First-principles data

Task: estimate the HSE06+D3(BJ) result for ZrTi2S3Se3 [P3m1] (remark: doubtful: it includes the strain energy of another functional's geometry).
Answer: energy of formation -1.50 eV per atom

Task: estimate the DFT (PBEsol) result for Sr2SnS3 [No. 15] (remark: doubtful).
Answer: hole mass (harmonic mean over directions) 0.451 m_e